When silane (space group I-43m) is calculated with HSE06+BSE, the lowest direct exciton binding energy is 1.940 eV, the energy of the first bright exciton is 6.405 eV and the refractive index at 589 nm including excitonic effects is 1.716.
We ran G0W0+BSE on Ba₂YAsO₆ (space group Fm-3m) and found that its lowest direct exciton binding energy is 0.558 eV and its refractive index at 589 nm including excitonic effects is 2.033.
We ran HSE06+BSE on SeOF2 (space group P21/m) (at 4 GPa) and found that its lowest direct exciton binding energy is 2.498 eV, its energy of the first bright exciton is 3.022 eV and its refractive index at 589 nm including excitonic effects is 1.800.
We ran HSE06+BSE on boron monosulfide (space group Fmm2) and found that its lowest direct exciton binding energy is 0.362 eV, its energy of the first bright exciton is 3.799 eV and its refractive index at 589 nm including excitonic effects is 2.617.
We ran HSE06+BSE on alpha-quartz silica (+2% (0001) biaxial strain, out-of-plane dimension fixed) and found that its lowest direct exciton binding energy is 1.272 eV and its refractive index at 589 nm including excitonic effects is 1.624. Measurements on unstrained SiO2 (quartz, P3121) find a refractive index of 1.544 (optical frequencies). Measurements on unstrained SiO2 (α-quartz, P3121) find an exciton binding energy of 0.6 eV (single crystal, approximate, absorption edge minus first exciton peak).
When Sr₃SeO₆ (space group R-3) is calculated with HSE06+BSE, the lowest direct exciton binding energy is 1.532 eV and the refractive index at 589 nm including excitonic effects is 1.958.
We ran HSE06+BSE on BaTiAs₂O₈ (space group C2/m) and found that its lowest direct exciton binding energy is 1.028 eV and its refractive index at 589 nm including excitonic effects is 2.009.
When Li2GeF6 (space group P-31m) is calculated with HSE06+BSE, the lowest direct exciton binding energy is 2.829 eV, the energy of the first bright exciton is 6.589 eV and the refractive index at 589 nm including excitonic effects is 1.514.
We ran HSE06+BSE on RbAgGaF5 (space group Pmmm) and found that its lowest direct exciton binding energy is 2.683 eV.
We ran HSE06+BSE on rhombohedral perovskite potassium niobate and found that its lowest direct exciton binding energy is 0.719 eV, its energy of the first bright exciton is 4.157 eV and its refractive index at 589 nm including excitonic effects is 2.290. Measurements on KNbO3 (Amm2) find a refractive index of 2.2 (single crystal, at 633 nm).
We ran HSE06+BSE on Li₂ClBr (space group P-4m2) (at 1 GPa) and found that its lowest direct exciton binding energy is 0.802 eV, its energy of the first bright exciton is 5.621 eV and its refractive index at 589 nm including excitonic effects is 1.831.
When AcScF₆ (space group R-3m) (at 8 GPa) is calculated with HSE06+BSE, the lowest direct exciton binding energy is 2.119 eV, the energy of the first bright exciton is 7.240 eV and the refractive index at 589 nm including excitonic effects is 1.675.
We ran HSE06+BSE on Sn6SiO8 (space group F-43m) and found that its lowest direct exciton binding energy is 0.390 eV.
We ran HSE06+BSE on RbK₂LaBr₆ (space group R3) (remark: doubtful) and found that its lowest direct exciton binding energy is 2.024 eV, its energy of the first bright exciton is 3.801 eV and its refractive index at 589 nm including excitonic effects is 1.799.
When PbSiTeO₆ (space group P312) is calculated with HSE06+BSE, the lowest direct exciton binding energy is 0.381 eV, the energy of the first bright exciton is 3.592 eV and the refractive index at 589 nm including excitonic effects is 2.085.
We ran HSE06+BSE on BaMg2O3 (space group Immm) (at 8 GPa) and found that its lowest direct exciton binding energy is 0.606 eV and its refractive index at 589 nm including excitonic effects is 2.012.